| Crystal | Case | Theory | Remark | NQCC C_Q for ¹⁷O [MHz] | Asymmetry parameter of the nuclear quadrupole interaction |
|---|---|---|---|---|---|
| amorphous form of InGaZnO4 | O atom (bonded to 1 In, 1 Ga and 2 Zn; 3.43 Å from the defect) at an O vacancy (charge 0; the missing O was bonded to 2 Ga and 1 Zn; nearest metals Ga at 2.3 Å, Zn at 2.7 Å, Ga at 3.1 Å, Ga at 3.2 Å and Zn at 3.5 Å) | r²SCAN | such values missed their lab check; a learned potential made the glass; includes a lasting rearrangement of the glass | 2.97 | 0.29 |